When Cu on one Ni site paired with O displaced from the center of a second, vacant Ni site in nickel monoaluminide (#221) (CsCl type structure, 108-site supercell, 5.71 Å apart, on lattice sites 4.96 Å apart, sharing no host neighbours, O beside 4 Al and 1 Ni) is calculated with r2SCAN, the change in the relaxation volume on pairing is 0.1 Å³, the largest displacement of a host atom is 0.29 Å, the Bader charge of Cu is -1.44 e, the shortest Cu-Al distance is 2.50 Å, the displacement of Cu off the lattice site is 0.01 Å and the Bader charge of O is -1.71 e. We ran r2SCAN on the pair of substitutional As on the Si site and off-centre substitutional O on the Ni site in nickel monosilicide (#62) (MnP type structure, 96-site supercell, 2.91 Å apart, on lattice sites 2.26 Å apart, sharing no host neighbours, O beside 3 Si) and found that its change in the relaxation volume on pairing is -0.8 Å³, its largest displacement of a host atom is 0.30 Å, its Bader charge of As is -0.13 e, its shortest As-Ni distance is 2.39 Å, its displacement of As off the lattice site is 0.19 Å and its Bader charge of O is -1.73 e. We ran r2SCAN on the N-O pair (interstitial N and interstitial O) in Ru (P63/mmc) (96-site supercell, 3.16 Å apart, sharing 1 host neighbour, N beside 6 Ru, O beside 4 Ru) and found that its change in the relaxation volume on pairing is 0.4 Å³, its largest displacement of a host atom is 0.38 Å, its Bader charge of N is -1.08 e, its shortest N-Ru distance is 1.94 Å, its Bader charge of O is -0.96 e and its shortest O-Ru distance is 1.87 Å. When the Cu–Cu solute pair (both atoms on Mo lattice sites) in molybdenum (#229) (108-site supercell, 4.44 Å apart, on lattice sites 4.46 Å apart, sharing 2 host neighbours) is calculated with r2SCAN, the change in the relaxation volume on pairing is 0.1 Å³, the largest displacement of a host atom is 0.07 Å, the Bader charge of Cu is -0.38 e, the shortest Cu-Mo distance is 2.74 Å and the displacement of Cu off the lattice site is 0.01 Å. We ran r2SCAN on the Al-N pair (Al on Rh's site and interstitial N) in Rh (Fm-3m) (108-site supercell, 2.08 Å apart, sharing 4 host neighbours, N beside 5 Rh) and found that its change in the relaxation volume on pairing is -0.6 Å³, its largest displacement of a host atom is 0.10 Å, its Bader charge of Al is 2.11 e, its shortest Al-Rh distance is 2.59 Å, its displacement of Al off the lattice site is 0.16 Å and its Bader charge of N is -1.12 e. When a pair of substitutional manganese (replacing iridium) and interstitial carbon atoms in iridium (#225) (108-site supercell, 4.32 Å apart, sharing 1 host neighbour, C beside 6 Ir) is calculated with r2SCAN, the change in the relaxation volume on pairing is -0.1 Å³, the largest displacement of a host atom is 0.13 Å, the Bader charge of Mn is 0.99 e, the shortest Mn-Ir distance is 2.64 Å, the displacement of Mn off the lattice site is 0.02 Å and the Bader charge of C is -0.61 e. We ran r2SCAN on the Mn-P complex formed by replacing two Cu atoms with one Mn and one P in copper (#225) (108-site supercell, 3.59 Å apart, on lattice sites 3.57 Å apart, sharing 4 host neighbours) and found that its change in the relaxation volume on pairing is 0.0 Å³, its largest displacement of a host atom is 0.04 Å, its Bader charge of Mn is 0.72 e, its shortest Mn-Cu distance is 2.55 Å, its displacement of Mn off the lattice site is 0.03 Å and its Bader charge of P is -0.57 e. When the H-N pair (interstitial H and interstitial N) in Nb (Im-3m) (108-site supercell, 3.31 Å apart, sharing 1 host neighbour, H beside 4 Nb, N beside 6 Nb) is calculated with r2SCAN, the change in the relaxation volume on pairing is 0.2 Å³, the largest displacement of a host atom is 0.39 Å, the Bader charge of H is -0.67 e, the shortest H-Nb distance is 1.89 Å, the Bader charge of N is -1.71 e and the shortest N-Nb distance is 2.03 Å.